Simulation summary

Aurivillius-phase strontium bismuth tantalum oxide [Cmc21], Li at the Sr position / DFT-HSE06 / d_min(Li–O), q = +1 2.14 Å / off-center displacement of Li (charge state +1) 0.45 Å / d_min(Li–O), q = -1 2.05 Å / off-center displacement of Li (charge state -1) 0.68 Å
SiO2/GaN(1-100) stack, O atom (bonded to 2 Si at 1.63 to 1.64 Å with an angle of 140°; 4.7 Å from the defect's centre; 5.3 Å into the amorphous SiO2 from the interface) at an O vacancy (charge 0; 4.3 Å into the amorphous SiO2 from the interface) in a stack / PBEsol ΔSCF on HSE06 geometries (remark: atoms' shifts narrowly missed their lab check; one small model of the interface) / O 1s CLS vs. the same atom with the defect absent -0.06 eV / O 1s core-level shift in the initial-state approximation, with respect to the same atom in the absence of the defect -0.04 eV / final-state relaxation contribution to the O 1s BE shift vs. the same atom with no defect -0.02 eV
amorphous In-Ga-Zn-O (In:Ga:Zn = 1:4:1), Zn atom (bonded to 5 O; 3.93 Å from the defect) at interstitial H (charge -1; as H on metal; nearest metals In at 1.9 Å, In at 2.1 Å, Ga at 2.8 Å, In at 3.0 Å and Ga at 3.0 Å) / LAK on r2SCAN geometries (remark: such values missed their lab check; a learned potential made the glass; usually not the lowest form at this charge) / ⁶⁷Zn quadrupolar coupling constant C_Q -16.4 MHz
sapphire (aluminum(III) oxide), pair made of Zn at the Al position and a Cu interstitial, charge +1, spin 1/2, about C1 symmetry, nucleus: O with 3 Al at 1.85 to 2.03 Å, 1 Cu at 1.96 Å and 1 Zn at 2.13 Å, 1.96 Å from the atom with the most spin / r2SCAN on HSE06 geometries / atomic spin population (Voronoi partitioning) 0.087 electrons
gas-phase dissociative ionization e⁻ + MnCp(CO)2(NH3) → MnCp(CO)2 + NH3⁺ + 2 e⁻ / PBE0-D3(BJ)//ωB97X-D3(BJ) (remark: not checked against measurements; the double hybrid and the other functionals disagree; a ground state's spin is unsure) / thermochemical threshold Eth(0 K) 10.94 eV
isolated Cu adatom on monolayer WSe2 under 3% biaxial tensile strain / r2SCAN+rVV10 (remark: this method missed its lab check on metal adatoms) / ΔE_ads from the free atom (negative = exothermic) -1.427 eV
breaking of the Ga-N bond in a cluster model of GaN, Ga(OH)F(H2O)-NHGa(OH)2(H2O), on reaction with F⁻ in the aqueous phase, 3 further explicit waters, etchant at 1 mol/L, a path on which the metal first binds the new group / PBE0-D3(BJ)/SMD//B3LYP-D4 (remark: this method missed its lab check; the metal has fewer neighbors than in many solids, so may react far more easily than its film; the metal may hold too few waters; ωB97M-V's barriers on metals are below measured ones; forms with a further bridge, which can be much lower, were left out) / Gibbs energy of activation at 25 °C taken as the largest increase from the reactants or any preceding minimum 54.5 kJ/mol / log₁₀(k_TST/s⁻¹) per bond (25 °C, [etchant] = 1 M) 3.2
Hf0.5Zr0.5O2/SiO2 gate stack on Si(001), Si atom (bonded to 4 O at 1.62 to 1.75 Å; 2.5 Å from the defect's centre; 1.7 Å into the amorphous SiO2 from the Si/SiO2 interface at the channel's lower face) at an O vacancy (charge +2; 1.7 Å into the amorphous SiO2 from the SiO2/Hf0.5Zr0.5O2 interface nearest the channel's lower face) in a stack / HSE06 ΔSCF (remark: atoms' shifts narrowly missed their lab check; one small model of the interface; the frozen core made Si's shifts 12% too large in test molecules; includes this model's interface dipole; not converged with the cell's size) / binding-energy shift of the Si 2p photoemission line from its mean position in the defect-free Si interior 5.16 eV
glassy HfSiO4, reaction Hf-O + CH3OH → Hf-OCH3 + H-O of one molecule with one Hf-O bond, at one 1.98 Å bond picked for a low transition state, with the attacked Hf bonded to 6 O, and the leaving O to 1 Si and 1 Hf at an angle of 142° to the bond / r2SCAN+rVV10 (remark: barely checked against measurements; a learned potential made the glass; other bonds change too; probably about 0.2 eV too low, to judge by coupled cluster on molecules; the search is unsure in glasses with a metal; the attacked bond doesn't fully break; a higher saddle may lie on the way) / E(TS) − E(free molecule) − E(empty glass) -0.63 eV / reaction barrier measured from the molecule's most stable state beside the bond 0.37 eV
the aqueous cleavage of the Y-O bond of Y(OH)F(H2O)-OY(OH)2(H2O) (a cluster model of Y2O3) by water, 3 further explicit waters, in pure water, hydrolysis / ωB97M-V/SMD//B3LYP-D4 (remark: this method missed its lab check; includes the metal's uptake of water; the metal may hold too few waters; forms with a further bridge, which can be much lower, were left out) / relative electronic energy of the Y–O cleavage transition state (separated reactants as zero) -110.6 kJ/mol
β-trisilicon tetranitride, Ta interstitial, net spin 0 μB at charge -1 and 1 μB at charge -2, in a metastable form at charge -1 / HSE06 + one-dimensional multiphonon theory (remark: one charge is never the lowest (negative U); a lower electronic state was found; the same atoms are lower as another defect; other routes probably dominate; depends on where the coupling is taken; such values missed their lab check badly, and real capture can be far faster) / direct multiphonon electron capture cross-section at 300 K, charge state -1 1.1e-21 cm² / direct multiphonon electron capture cross-section at 150 K, charge state -1 8.8e-23 cm² / direct multiphonon electron capture cross-section at 450 K, charge state -1 5.9e-21 cm² / Cn (300 K, direct multiphonon capture, defect charge q = -1 before capture) 1.5e-14 cm³/s / activation energy of the electron capture cross-section near 300 K, charge state -1 0.10 eV
CH3OH(ads) → CH2OH(ads) + H(ads) on Ru(0001) with 1.3 nm⁻² of preadsorbed 2,4-dimethylpentadienyl, 1.59 nm² cell, dmpd: 2,4-dimethylpentadienyl / rev-vdW-DF2 / d(C–H) at the transition state for the bond being cleaved 1.47 Å / imaginary frequency of the transition state (magnitude, rigid slab) 987 cm-1 / total net Bader charge of the adsorbed species in the TS geometry -0.18 e / change in forward activation energy on including zero-point energy -0.17 eV
S at the site of a nitrogen dangling bond with three Ga neighbours, near the interface of Si3N4 grown on the polar faces of GaN, 1.0 Å into the GaN from interface 2, the N face, (000-1), of GaN against Si3N4 / HISS (remark: one site in one model; shallow levels aren't counted; the carrier is trapped on other atoms nearby) / thermodynamically stable charge state for EF at the GaN valence band maximum 2 e / stable charge q at the GaN conduction-band edge Fermi level position 0.00 e
bixbyite In2O3 [Ia-3], Be on In's site, charge +1, spin 1, on the In site with 6 O at a mean 2.19 Å, about C1 symmetry, nucleus: In with 6 O at 2.11 to 2.25 Å, 2.25 Å from the atom with the most spin / DD-PBE0 on HSE06 geometries (remark: a lower, rearranged state exists; the isotropic part lacks core polarization) / Fermi contact hyperfine parameter a of ¹¹⁵In -30.7 MHz / b(¹¹⁵In) (A∥ = a + 2b) -1.10 MHz
V_O near the HfO2/InP(001) interface (In-terminated InP), 2.1 Å into the amorphous HfO2 from interface 1, the upper cation-terminated (001) face of InP against HfO2, at a site bonded to 3 Hf / DFT-HSE06 (remark: one site in one model; one charge is only metastable; includes a wider rearrangement of the stack; the carrier is trapped on other atoms nearby; not converged with the cell's size; a lower structure may be missing; this method missed its lab check) / E(+2/0) − EV, with EV of InP 2.43 eV / trap level (+2/0) below EC of InP -1.11 eV / defect level (+2/0) above EV of a-HfO2 4.15 eV / depth of the (+2/0) defect level below the conduction band edge of amorphous HfO2 1.41 eV
Al(CH3)2 adsorbed on Al/Ru-terminated RuAl(110) / rev-vdW-DF2 (remark: some starts fell apart, so it may be short-lived) / nearest surface Ru distance from adsorbate Al 2.44 Å / minimum Al-Al bond length between adsorbate and surface 2.89 Å / nearest surface Ru distance from adsorbate C 2.31 Å / longest Al–C bond in the adsorbed species 2.25 Å / r(C–H) within the adsorbate 1.10 Å
gallium monophosphide (GaP), pair made of S at the P position and S at the P position, charge +1, spin 1/2, about C2v symmetry, nucleus: Ga with 2 P at 2.39 to 2.40 Å and 2 S at 2.53 Å, with the most spin / PBEsol on HSE06 geometries (remark: this charge is never the stable one) / atomic spin population (Voronoi partitioning) 0.246 electrons
CuAu-I ordered InGaAs2 [P-4m2], Pd on Ga's site, In and Ga in alternate (001) planes (the real alloy is mostly random), charge +1 / DFT-r2SCAN (remark: such values missed their lab check, which had only other elements; one k-point can split like atoms by about 0.3 eV) / initial-state EB(defective) − EB(pristine) for In 3d, averaged over 4 atoms 4.0 Å from the defect center 0.21 eV / initial-state EB(defective) − EB(pristine) for Ga 2p, averaged over 2 atoms 4.2 Å from the defect center 0.11 eV / initial-state EB(defective) − EB(pristine) for In 3d, averaged over 4 atoms 4.2 Å from the defect center 0.16 eV / initial-state ΔBE(Ga 2p) vs. defect-free crystal (single atom at r = 4.3 Å from defect center) -0.09 eV
polar orthorhombic (Pca21) ZrO2 with La on 12.5% of the cation sites and W on 6.25% of the cation sites, stress-free, one quasi-random Zr26La4W2O64 cell, single domain, axis 1 the long one and 3 along the polarization as counted from fluorite / DFT-r2SCAN (remark: not checked against measurements) / stiffness tensor element c11 235 GPa / stiffness tensor element c22 318 GPa / stiffness tensor element c33 320 GPa / stiffness tensor element c23 120 GPa / stiffness tensor element c13 74 GPa / stiffness tensor element c12 101 GPa
bare Co(0001), band of the Mo-O stretch of O bonded to two Co and Mo (one mode per cell) at the reacting site after the step MoO2Cl2 → MoOCl2* + O*, 0.8 nm² cell / r2SCAN+rVV10 (remark: such values missed their lab check in r2SCAN+rVV10; the product may have lower forms) / harmonic frequency ω 715 cm-1
hafnium diboride (HfB2) [P6/mmm], solute Y atoms, rich limits set by the pure elements or spontaneous vacancies, ignoring other compounds / DFT-r2SCAN (remark: this method missed its lab check; may not be converged with the cell's size; this route is in doubt) / Hf-rich equilibrium activation enthalpy of diffusion via V_Hf, with its most stable site as the zero of energy 11.33 eV / equilibrium activation energy for diffusion by the Hf vacancy mechanism, relative to its most stable site (B-rich limit) 8.12 eV
zinc monoxide (ZnO), pair made of N at the O position and Na at the Zn position, charge +2, spin 1, about C1 symmetry, nucleus: Zn with 3 O at 1.93 Å and 1 N at 2.08 Å, 2.08 Å from the atom with the most spin / DD-PBE0 on HSE06 geometries / CQ(⁶⁷Zn) 31.1 MHz / atomic spin population (Voronoi partitioning) 0.052 electrons
bare monoclinic ZrO2(-111), Si atom (bonded to 3 Cl and Si) of intact adsorbed Si2Cl6, coverage 0.75 per nm² / PBEsol ΔSCF on r2SCAN+rVV10 geometries (remark: its lab check passed, but had no case like this; at best metastable, as a reacted form is lower) / Si 2p3/2 core-level binding energy (CLBE, from the surface's pre-adsorption vacuum level, aligned to one measured peak) 107.38 eV
alpha-quartz germanium(IV) oxide, Hf at the Ge position, charge +1, spin 1/2, about C1 symmetry, nucleus: Ge with 4 O at 1.71 to 1.85 Å, 1.85 Å from the atom with the most spin / r2SCAN on HSE06 geometries (remark: the isotropic part lacks core polarization) / isotropic hyperfine coupling A_iso of the ⁷³Ge nucleus 10.7 MHz / uniaxial part (A∥ − A_iso)/2 of the Ge-73 hyperfine tensor 0.36 MHz
outward diffusion of N at the W(100) surface, 1.2 N atoms/nm², from its most stable site up to 2.15 Å deep to that on the surface / BEEF-vdW + harmonic transition-state theory on rescaled rev-vdW-DF2 geometries and vibrations (remark: the same calculation in rev-vdW-DF2 missed its lab check) / base-10 logarithm of the rate constant in s⁻¹ at 200 °C -7.9 / base-10 logarithm of the rate constant in s⁻¹ at 300 °C -4.3 / base-10 logarithm of the rate constant in s⁻¹ at 400 °C -1.7
zirconium(IV) carbide (ZrC) [Fm-3m], Os at the C position, rich limits set by the pure elements or spontaneous vacancies, ignoring other compounds / DFT-r2SCAN (remark: not checked against measurements) / defect formation energy of dissolved Os, Zr-rich chemical potentials, bulk Os reference 6.17 eV / defect formation energy of dissolved Os, C-rich chemical potentials, bulk Os reference 7.31 eV
α-cristobalite SiO2(101) with 4.9 single silanols per nm², reaction O-H* + Co(acac)3 → O-Co(acac)2* + Hacac (first ligand exchange), 1.63 nm² cell / rev-vdW-DF2//r2SCAN+rVV10 (remark: not checked against measurements; a structure isn't fully relaxed) / reaction energy from separated reactants to separated products, best site found 0.09 eV
monoclinic hafnium(IV) oxide [P21/c], Co at the Hf position, charge -2, 3 unpaired electrons, no free-carrier scattering, 1e20 defects/cm³, averaged over directions / HSE06 (partly with r2SCAN force constants) + T-matrix and Boltzmann transport (remark: the same calculation in r2SCAN missed its lab check on dopants that give free carriers; the defect's scattering is probably a little low; leaves out scattering by the defect's spin or reorientation; the host's anharmonic force constants fit less well than usual) / κ_lat at 300 K with boundary scattering (L = 20 nm) 4.87 W/(m K) / κ_lat at 300 K with boundary scattering (L = 100 nm) 7.30 W/(m K) / κ_lat at 300 K with boundary scattering (L = 1000 nm) 10.0 W/(m K)
HCHO adsorbed on Rh(111) precovered with 1.9 (Cp) per nm², 1.57 nm² cell / optB88-vdW//rev-vdW-DF2 (remark: the same calculation in rev-vdW-DF2 missed its lab check on clean surfaces; the clean surface's cell may differ in width) / E_ads − E_ads(clean surface), positive if weaker -0.02 eV
non-crystalline Ga2O3, hydroxyl's H at an O vacancy holding two H (charge +2) / HSE06 on r2SCAN geometries (remark: such values missed their lab check, which had only other elements; a learned potential made the glass) / ²H quadrupole coupling e²qQ/h (C_Q), average magnitude over 8 sites 0.205 MHz / smallest ²H NMR quadrupolar coupling magnitude C_Q in a set of 8 sites 0.126 MHz / highest absolute value of C_Q(²H) across 8 sites 0.263 MHz / standard deviation (1σ) of the magnitude of the ²H quadrupolar coupling constant C_Q over 8 sites 0.050 MHz
4H-SiC [P63mc], interstitial Rh, 4H polytype, charge +2, spin 1/2, about Cs symmetry, nucleus: C with 4 Si at 1.88 to 1.99 Å and 1 Rh at 2.32 Å, 2.32 Å from the atom with the most spin / DFT-HSE06 / isotropic HFCC for ¹³C 61.6 MHz / anisotropic ¹³C HFC A_aniso (A∥ = A_iso + 2A_aniso) 11.0 MHz / atomic spin population (Voronoi partitioning) 0.113 electrons / integrated s spin density inside the atomic PAW sphere 0.010 electrons / p-projected spin magnetization within the atom's PAW sphere 0.058 electrons
Si(100)-2×1 fully terminated by H–Si–Si–H dimers, reaction Si-H* + TaCl5 → Si-Cl* + TaHCl4 (ligand's swap with surface hydrogen), 1.18 nm² cell / r2SCAN+rVV10 (remark: its k-points omit Γ, so the gap may be too wide) / highest occupied level of the slab relative to the vacuum level before the reaction -5.25 eV / pre-reaction slab LUMO (vs. vacuum) -3.56 eV / highest occupied level of the slab relative to the vacuum level after the reaction and removal of any gaseous product -5.46 eV